First-principles data

formula, space group, theory, highest polar longitudinal frequency [cm-1]
Cu5MnF12 (copper manganese fluoride), C2/m, PBEsol+U, 569
CaV4O8 (calcium vanadium oxide), Cm, r2SCAN+U and HSE06, 792
CoMnSe2, P-4m2, r2SCAN+U+rVV10 and HSE06, 256
nabimusaite (KCa12Si4O18(SO4)2F), -, DFT (r2SCAN), 1169